First-principles data

Within r²SCAN, Nb8Ru in I4/mmm (-0.5% uniaxial strain along [100]) is found to have a lattice constant c of 3.274 Å, a mass density of 8.981 g/cm³, a mean nearest-neighbour (NN) spacing of 2.794 Å, a shortest Nb–X distance (X in the first shell) of 2.781 Å, a longest Nb bond length in the first coordination shell of 3.305 Å and an average transverse strain of 0.170 %.
intermetallic Pd3Zn2In in P4/mmm, no. 123 (-3.6% uniaxial strain parallel to [100]) was studied in r²SCAN, where its lattice constant c equals 9.858 Å, its mass density equals 10.34 g/cm³, its mean nearest-neighbour (NN) spacing equals 2.671 Å, its shortest Pd–X distance (X in the first shell) equals 2.633 Å, its longest Pd bond length in the first coordination shell equals 3.146 Å and its average transverse strain equals 1.723 %.
Within PBEsol, Eu2STe in P4/mmm, no. 123 (+1% uniaxial strain parallel to [100]) is found to have a lattice constant c of 6.096 Å, a mass density of 6.789 g/cm³, a mean nearest-neighbour (NN) spacing of 3.048 Å, a shortest Eu–X distance (X in the first shell) of 3.048 Å, a longest Eu bond length in the first coordination shell of 3.050 Å and an average transverse strain of -0.287 %.
shandite-type Co3Sn2S2 (biaxial ε∥ = -1.5%, (10-10) plane) was studied in PBEsol, where its lattice constant c equals 12.78 Å, its mass density equals 7.714 g/cm³, its mean nearest-neighbour (NN) spacing equals 2.265 Å, its shortest Sn–X distance (X in the first shell) equals 2.605 Å, its longest Sn bond length in the first coordination shell equals 2.777 Å and its relative change in the (10-10) interplanar spacing equals 1.213 %. Experimentally, unstrained Co3Sn2S2 (rhombohedral, R-3m) has c = 13.139 Å (110 K) and a density of 7.23 g/cm³ (calculated from lattice parameters).
LiAlSe2 (lithium aluminum selenide) in I-42d, no. 122 (-0.8% uniaxial strain parallel to [100]) was studied in HSE06, where its lattice constant c equals 10.81 Å, its mass density equals 3.452 g/cm³, its mean nearest-neighbour (NN) spacing equals 2.432 Å, its shortest Li–X distance (X in the first shell) equals 2.549 Å, its longest Li bond length in the first coordination shell equals 2.551 Å and its average transverse strain equals 0.267 %.
Within r²SCAN, intermetallic TaTi in P4/nmm, no. 129 (biaxial ε∥ = -3%, (100) plane) is found to have a lattice constant c of 6.274 Å, a mass density of 10.93 g/cm³, a mean nearest-neighbour (NN) spacing of 2.822 Å, a shortest Ta–X distance (X in the first shell) of 2.822 Å, a longest Ta bond length in the first coordination shell of 3.453 Å and a relative change in the (100) interplanar spacing of 4.410 %.
CaPdP in P63/mmc (+2% biaxial strain in the (10-10) plane) was studied in r²SCAN, where its lattice constant c equals 8.551 Å, its mass density equals 4.795 g/cm³, its mean nearest-neighbour (NN) spacing equals 2.605 Å, its shortest Ca–X distance (X in the first shell) equals 3.133 Å, its longest Ca bond length in the first coordination shell equals 3.202 Å and its relative change in the (10-10) interplanar spacing equals -1.327 %.
Within HSE06+D3, GeI3 in R-3, no. 148 (biaxial ε∥ = -1.5%, (10-10) plane) is found to have a lattice constant c of 23.10 Å, a mass density of 4.123 g/cm³, a mean nearest-neighbour (NN) spacing of 2.499 Å, a shortest I–X distance (X in the first shell) of 2.510 Å, a longest I bond length in the first coordination shell of 2.513 Å and a relative change in the (10-10) interplanar spacing of 0.851 %.
Within rev-vdW-DF2, Sn2WMoS8 in P3m1 (-1% uniaxial strain along [1-100]) (remark: doubtful: the cells may differ in a second way, such as a distortion that only some of them made, so their differences needn't come from the stated change) is found to have a lattice constant c of 24.38 Å, a mass density of 5.354 g/cm³, a mean nearest-neighbour (NN) spacing of 2.465 Å and an average transverse strain of 0.361 %.
CaReF6 (calcium rhenium fluoride) in R-3, no. 148 was studied in PBEsol, where its lattice constant c equals 14.60 Å, its mass density equals 4.097 g/cm³, its mean nearest-neighbour (NN) spacing equals 1.989 Å, its shortest F–X distance (X in the first shell) equals 1.953 Å and its longest F bond length in the first coordination shell equals 1.953 Å.
intermetallic Ba5In in P4/mmm, no. 123 (+2% uniaxial strain parallel to [100]) was studied in r²SCAN, where its lattice constant c equals 17.91 Å, its mass density equals 3.854 g/cm³, its mean nearest-neighbour (NN) spacing equals 4.008 Å, its shortest In–X distance (X in the first shell) equals 3.664 Å, its longest In bond length in the first coordination shell equals 3.664 Å and its average transverse strain equals -0.513 %.
Within r²SCAN, Sn2GePb in P-6m2, no. 187 (biaxial ε∥ = +0.8%, (10-10) plane) is found to have a lattice constant c of 15.19 Å, a mass density of 6.342 g/cm³, a mean nearest-neighbour (NN) spacing of 2.729 Å, a shortest Pb–X distance (X in the first shell) of 2.863 Å, a longest Pb bond length in the first coordination shell of 2.998 Å and a relative change in the (10-10) interplanar spacing of -0.581 %.